Simulation summary

Within TASK on r²SCAN+rVV10 geometries, an orthorhombic (Pca2_1) Hf0.5Zr0.5O2(001) ferroelectric capacitor with Ti-terminated TiN(111) electrodes at zero bias (8 cation planes thick, ordered alloy, rock-salt TiN strained to fit the film, abrupt single-domain model, polarization counted from cubic fluorite, with Sc in place of all the outermost cations and 1/2 O removed for each outermost cation at its top interface, at the bottom electrode) (remark: the same calculation in r2SCAN+rVV10 missed its lab check; electrons in the film probably pin an interface's barrier; includes any change in the interface's bonding) is found to have an electron barrier change ΔΦ_n upon polarization switching (away from the electrode minus toward it) of 0.50 eV.
Within RPBE ΔSCF on r²SCAN+rVV10 geometries, a C atom (in C11H10Co2O5; bonded to O and Co, and to Cu of the surface; C-O 1.17 Å, C-Co 1.84 Å, C-surface Cu 2.05 Å; one of 2 alike) of the adsorbed product of the step CCTBA → CO* + C11H10Co2O5* (CCTBA dissociates at its Co-C bond) on pristine Cu(111) (adsorbed at an areal density of 1.14/nm²) (remark: its lab check passed, but had no case like this; the product may have lower forms) is found to have a C 1s binding energy (referenced to the Fermi level, calibrated to one measured line) of 285.93 eV.